Within r²SCAN, ScV5Ge5 in C2/m is found to have an energy of formation of -0.48 eV/atom. Ti3CBi in Cmcm was studied in r²SCAN, where its energy of formation equals -0.59 eV/atom.